First-principles data

formula	symmetry	case	functional	remark	surface energy [J/m²]
(100)-oriented Bi2O2S surface	I4/mmm	thickness t = 7.6 Å	MACE-MPA-0 (machine-learned potential)	-	0.39
(10-10)-oriented wurtzite BeO surface	P63mc	thickness t = 4.7 Å	GGA-PBEsol	-	1.19
(001)-oriented HfZr3O8 surface	Immm	thickness t = 6.9 Å	GGA-PBE	-	0.66
(0001)-oriented ilmenite-type CaSnO3 surface	-	thickness t = 20.3 Å	AM05	doubtful: it includes the strain energy of another functional's geometry	0.88
(11-20)-oriented CuPt-ordered In2AsSb surface	-	thickness t = 4.5 Å	PET-OMat-S (machine-learned potential)	-	0.31
(100)-oriented RbAuO2 surface	Cmcm	thickness t = 4.7 Å	SevenNet-l3i5+D3(BJ) (machine-learned potential)	-	0.28
(010)-oriented Sn3Ge3SeS2Te3 surface	Cm	thickness t = 12.4 Å	revPBE	doubtful: it includes the strain energy of another functional's geometry	0.15
(11-20)-oriented In5As4Sb surface	R3m	thickness t = 6.6 Å	PET-OMAD-S+D3(BJ) (machine-learned potential)	-	0.74